compound, symmetry, system, method, remark, result, measured
HfTi3VN5 (hafnium titanium vanadium nitride), "Cm, No. 8", -, r2SCAN, "doubtful: a missing or small moment may come from starting with too little spin, or none", N(E) within ~0.4 eV of EF 0.399 states/eV per atom, -
intermetallic YGa5Al, "P4/mmm, No. 123", -, r2SCAN+SOC, -, N(E) within ~0.4 eV of EF 0.356 states/eV per atom, -
La3AuS6, P-1, "(110) surface, 10.7 Å film", HISS+SOC, -, computed Eg (direct) 2.006 eV, -
ordered CdSe0.8Te0.2, "I-4, No. 82", -, bond-order (force field), -, mean atomic volume 28.7 A^3/atom, -
beta′-Mg9Si5, -, "Pb incorporated on the Si sublattice (site 3 of 3), 1/10 substitution", optB88-vdW, -, N(E) within ~0.4 eV of EF 0.105 states/eV per atom, -
YScO3 (yttrium scandium oxide), "R3, No. 146", "neutral vacancy on the Sc sublattice (site 2 of 2), periodic cell with 30 atoms", HSE06, -, computed max. energy gap near EF 3.283 eV; computed energy gap between occupied and unoccupied states 1.381 eV; net spin magnetisation per cell 3 μ_B; highest spin magnetic moment among all atomic sites 0.888 μ_B, "YScO3 (phase not stated): band gap = 5.8 eV (film, co-sputtered on Ge)"
FeCoGaSi (iron cobalt gallium silicide), "F-43m, No. 216", "neutral vacancy on the Ga sublattice, relative to the pure elements, supercell of 32 atoms", r2SCAN, -, ΔEf 0.38 eV, -
(0001)-oriented intermetallic Nb2W5 surface, "R-3m, No. 166", 12.9 Å thick layer, PBEsol, -, vacuum work function 4.26 eV, -